RbLiMoO4 (space group P63) was studied in DFT (PBEsol), where its formation energy equals -2.18 eV per atom.